First-principles data

Bi2Te3(0001) [R-3m] grown on BaTe3(100) [P-421m]
functional: r2SCAN+rVV10
work of separation: 0.30 J/m²
shortest distance across: 3.38 Å
interface dipole: -0.13 eV

TaTe2(20-1) [C2/m] grown on BP(111)B [F-43m]
functional: r2SCAN+rVV10
remark: this method failed a lab check: work of separation
work of separation: 0.56 J/m²